Computed values

Sb3AsS6 (P21/m) by rVV10 → lowest optical phonon at the zone centre (negative if imaginary) 16.55 cm⁻¹
Pt5Co (Cmmm) by MACE-MPA-0 (machine-learned potential) → lowest optical phonon at the zone centre (negative if imaginary) 91.53 cm⁻¹
IrRb2O2F4 (C2/m) by PBEsol → lowest optical phonon at the zone centre (negative if imaginary) 60.63 cm⁻¹
AlZn2MgCa (I-4m2) by SevenNet-l3i5 (machine-learned potential) → lowest optical phonon at the zone centre (negative if imaginary) 91.14 cm⁻¹
CuNiCo (P4mm) by PBEsol → lowest optical phonon at the zone centre (negative if imaginary) 104.0 cm⁻¹
Sn4Au3 (C2/m) by r2SCAN → lowest optical phonon at the zone centre (negative if imaginary) 25.80 cm⁻¹
RhMg2Sr (R3m) by PBEsol → lowest optical phonon at the zone centre (negative if imaginary) 83.17 cm⁻¹
Ba6O5F (C2/m) by PBEsol → lowest optical phonon at the zone centre (negative if imaginary) 69.38 cm⁻¹
GaAgLa6 (I4/mmm) by PBEsol → lowest optical phonon at the zone centre (negative if imaginary) 44.39 cm⁻¹
Fe3Mn2 (C2/m) by MEAM (force field) → lowest optical phonon at the zone centre (negative if imaginary) 114.3 cm⁻¹
AuAgTe (C2/m) by r2SCAN (remark: doubtful: it relaxed to a cell whose proportions differ from the given one's by over 8%) → lowest optical phonon at the zone centre (negative if imaginary) 11.26 cm⁻¹
ZrSc5Sb6 (C2/m) by PBEsol → lowest optical phonon at the zone centre (negative if imaginary) 61.83 cm⁻¹